Calculated properties

| Crystal | Space group | Case | Functional | Remark | Result |
|---|---|---|---|---|---|
| ferroelectric orthorhombic hafnium dioxide | - | Si_Hf–V_O complex, charge -1, spin 1/2, on the O site with 3 Hf at a mean 2.10 Å, about C1 symmetry, nucleus: O with 3 Hf at 2.02 to 2.09 Å, 3.05 Å from the atom with the most spin | DD-PBE0 on HSE06 geometries | the electron may be partly the host's own; the sign means little, as η is near 1 | ¹⁷O quadrupole coupling constant -0.90 MHz |
| periclase (magnesium monoxide) | - | Cu_Mg center, charge-neutral, 1 unpaired spin | r2SCAN | - | distance of the copper atom from its nominal lattice position 0.00 Å |
| ZnTe:Br (F-43m, N_Br = 2.8×10²⁰ cm⁻³, 1.56% of Te sites) | - | periodically repeated neutral impurity, at the pure host's r2SCAN+rVV10 lattice constants, SOC not included | LAK on r2SCAN geometries | the same calculation in HSE06 missed its lab check | calculated Eg(doped) − Eg(undoped), taken between host-like band edges -0.146 eV |
| pre-reactive complex in the gas-phase reaction of IrCl3 with (CH3)2NNH2 forming Ir(CH3N(CH3)NH)Cl2 and HCl | - | triplet electronic state | ωB97X-D3(BJ) | - | interatomic distance R(Ir-Cl) for the bond cleaved during the reaction 2.26 Å; Mayer bond order of the Ir–Cl bond broken in the reaction 0.93; interatomic distance R(H-N) for the bond cleaved during the reaction 1.02 Å; Mayer bond order of the H–N bond broken in the reaction 0.94; distance between the Ir and N atoms that become bonded in the reaction 2.10 Å; Mayer bond order (MBO) of the Ir–N bond created during the reaction 0.61 |
| Sr/1T-PtSe2 monolayer with one upper-face Se monovacancy (one Sr atom, no substrate) | - | - | r2SCAN+rVV10 | not checked against measurements | energy barrier for penetration through the sheet from above, measured from the landing site 2.74 eV; activation energy for passing through the sheet from below, starting from the landing site 2.16 eV |
| elemental silicon-I | - | Au_Si–Mn_i complex, charge 0, spin 2, about Cs symmetry, nucleus: Si with 4 Si at 2.35 to 2.42 Å and 1 Mn at 2.77 Å, 2.77 Å from the atom with the most spin | DD-PBE0 on HSE06 geometries | sensitive to the k-mesh; the isotropic part lacks core polarization | A_iso(²⁹Si) -3.70 MHz; A_dip(²⁹Si) (A∥ = A_iso + 2A_dip) -1.16 MHz |
| α-cristobalite SiO2(101) with 4.9 single silanols per nm² | - | band of the rock of CH3 bonded to Si (mixed with the antisymmetric Si-C stretch of CH3 bonded to Si; the 3rd highest in wavenumber of 3 such; 2 modes per cell) at the reacting site before the step O-SiMe3* + ZrCl4 → O-ZrCl3* + SiMe3Cl (earlier: SiMe3(NMe2) binds at O-H and loses NMe2 as HNMe2), 1.6 nm² cell | PBEsol | such values missed their lab check in r2SCAN+rVV10; less sure, as it couples to atoms that were held | intensity-weighted average harmonic wavenumber 641 cm-1 |
| cubic scandium(III) oxide | Ia-3, no. 206 | Au_i center, Δμi = 0 for all elements, relative to the elemental phases | rev-vdW-DF2 with HSE06 band edges | a lower state may be missing; not checked against measurements | formation energy ΔEf with the Fermi level at the center of the bandgap 5.52 eV; preferred defect charge q with the electron chemical potential at mid-gap 1 e |
| β-Si3N4(0001) with 6.0 Si-H and 6.0 NH per nm² | - | Cl atom (bonded to Hf; one of 4 alike) of intact adsorbed HfCl4, surface coverage 0.67 nm⁻² | r2SCAN on r2SCAN+rVV10 geometries | - | Q_Bader of Cl (ground state) -0.58 e; final-state partial charge on Cl from Bader analysis, including the charge of the core hole 0.09 e; screening electrons gained by the adsorbate with the core hole (Bader count, which overstates charge transfer) 0.10; range (max − min) of Cl 2p3/2 shifts over like atoms in the initial-state approximation 0.31 eV |
| SiH3CH3* → SiH2CH3* + H* over Si-terminated tetragonal MoSi2(112) in the presence of 1.8 C6H6 per nm² | - | in-plane cell area 1.65 nm² | r2SCAN+rVV10//rev-vdW-DF2 | the same calculation in rev-vdW-DF2 missed its lab check on clean surfaces' barriers | intrinsic activation energy of the surface step, from the adsorbed reactant 0.57 eV |
| hydroxylated (-111)-oriented monoclinic ZrO2 surface with 4.5 × 10¹⁴ bridging OH/cm² | - | band of the antisymmetric Si-C stretch of CH3 bonded to Si (mixed with the rock of CH3 bonded to Si; 2 modes per cell) at the reacting site after the step O-H* + SiMe3(NMe2) → O-SiMe3* + HNMe2, in-plane cell area of 1.3 nm² | PBEsol | not checked against measurements; the product may have lower forms | out-of-plane IR intensity per cell 0.2 km/mol |
| gaseous TaCl3Br2 | - | name: dibromotrichlorotantalum | binary-encounter-Bethe (BEB) theory on G0W0 levels//ωB97X-D3(BJ) | not checked against measurements | total electron ionization cross section at 100 eV 21.6 Å²; total electron ionization cross section at 200 eV 16.5 Å²; total electron ionization cross section at 500 eV 9.37 Å²; total electron ionization cross section at 1000 eV 5.60 Å² |
| single Ca atom on unsupported 1H-phase WSe2 monolayer with a W vacancy and three of the Se atoms bonded to it also missing, cut from the upper face | - | adatom arriving from the upper side, at its relaxed position | r2SCAN+rVV10 | this method missed its lab check | out-of-plane position relative to the sheet center plane 0.96 Å |
| Ti3AlC(001)–amorphous HfO2–Ti3AlC(001) junction | - | Al atom (bonded to 1 N at 1.84 Å and 7 Ti at 2.79 to 3.17 Å; bonded to the added N; in the electrode's outer plane) at N on O's site (1.6 Å into the amorphous HfO2 from the electrode's outer plane) in a stack | r2SCAN | one small model of the interface; the stack's own moments are left out | topological (Bader) charge of Al in the ground state -0.04 e |
| interstitial H in amorphous InGaZnO4 | - | 62 sampled sites that can trap electrons, Fermi level at the conduction band minimum | HSE06 (relaxed in HSE06) | a learned potential made the glass | proportion of sites with a stable charge of +1 100 % |
| CH3 adsorbed on Ru(10-15) precovered with 2,3-dimethylbutadiene at 1.2 molecules per nm² | - | 1.69 nm² cell, dmbd: 2,3-dimethylbutadiene | rev-vdW-DF2 | - | smallest bond length between C of the adsorbate and Ru of the surface 2.15 Å; length of the longest C-H bond within the adsorbed species 1.15 Å |